Calculations on LiMg$_4$Os$_2$H$_{13}$(10$\bar{1}$0) surface [P6$_3$/mmc, hexagonal] (half a plane of Mg$_4$H$_6$ termination above 4 H, from the bulk band edges) with r2SCAN yield an electron affinity (EA) of 1.4 eV.